DFT-r2SCAN run on underdense amorphous InGaZnO4 of density 5.53 g/cm³, O atom (bonded to 2 In and 2 Zn; 3.23 Å from the defect) at an O vacancy (charge 0; the missing O was bonded to 1 In and 2 Ga; nearest metals Ga at 1.6 Å, In at 1.7 Å, Ga at 2.5 Å, Zn at 3.0 Å and Ga at 3.5 Å) (remark: such values missed their lab check; a learned potential made the glass) finished: ¹⁷O QCC (C_Q) = -4.02 MHz, quadrupolar asymmetry parameter ηQ = 0.25